{"compound": "AlAs₂BGa₂N₂", "space_group": "Pm", "method": "HSEsol", "calculated band gap [eV]": 0.00}
{"compound": "YSc4N5", "space_group": "I4/m", "system": "(001) surface, 6.8 Å film", "method": "DFT (LDA)", "remark": "doubtful: the gap is so narrow that the bands may be crossed or inverted", "calculated band gap [eV]": 0.13}
{"compound": "Nb₄Ru₅Ta", "space_group": "C2/m", "system": "(100) surface, t_film = 6.6 Å", "method": "DFT (PBEsol)", "specific surface energy [J/m^2]": 2.76}
{"compound": "211 MAX phase vanadium aluminium carbide", "system": "neutral C vacancy (Vac_C), 32-atom host supercell, chemical potentials taken from the elemental phases", "method": "DFT (PBEsol)", "formation energy E_f [eV]": 2.59}
{"compound": "Al₂LuO₆Y", "space_group": "Imm2", "system": "neutral Lu vacancy (VLu), supercell size: 40 atoms", "method": "DFT (PBE)", "total spin magnetic moment of the cell [μ_B]": 3, "largest atomic spin magnetic moment [μ_B]": 0.487}
{"compound": "As₃Ga₃In₂N₂", "space_group": "Imm2", "system": "(100) surface, t_film = 7.8 Å", "method": "rSCAN", "WF [eV]": 4.80}
{"compound": "L12 AuCu₃", "system": "(111) surface, t_film = 8.6 Å", "method": "DFT (PBEsol)", "remark": "doubtful", "mean density of states in a window of roughly ±0.2 eV centred on E_F [states/eV per atom]": 0.185}
{"compound": "Sc₂V", "space_group": "P-6m2", "method": "DFT (PBEsol)", "net spin moment [μ_B/atom]": 0.24}
{"compound": "BiIn₂Sb", "space_group": "P4mm", "system": "Te-on-Bi substitution (TeBi), site fraction 1/8", "method": "PBE+D3(BJ)", "remark": "doubtful", "mean density of states in a window of roughly ±0.4 eV centred on E_F [states/eV per atom]": 0.297}
{"compound": "iridium", "system": "(110) surface, t_film = 4.1 Å", "method": "DFT (PBE)", "mean density of states in a window of roughly ±0.2 eV centred on E_F [states/eV per atom]": 1.635}
{"compound": "tantalum digermanide", "system": "(0001) slab, approximately 9 Å thick, with Si on the outermost Ge sites", "method": "DFT (PBEsol)", "WF [eV]": 4.41}
{"compound": "GeSi₃", "space_group": "P-4m2", "method": "DFT (PBE)", "calculated band gap [eV]": 0.47}